triclinic Co2Fe8Ge (P-1); DFT (r2SCAN); largest atom-resolved magnetic moment: 2.83 Bohr magnetons; magnetization: 2.23 T; magnitude of the spin polarisation of the Fermi-level density of states: 35 %; ferromagnetic stabilization energy relative to the lowest competing magnetic order: 103 meV per magnetic atom
Sc4P3Te (R-3m), (01-18) surface; DFT (r2SCAN); surface formation energy: 0.71 J m-2
Na2MgBr4 (Pbam); r2SCAN+rVV10; density: 3.54 g/cm³; decomposition energy (negative if stable): 20 meV atom⁻¹; cohesion energy: 3.17 eV per atom
hexagonal CsSc3Te4 (P63/mmc); r2SCAN+rVV10; V/N: 29.9 Å^3/atom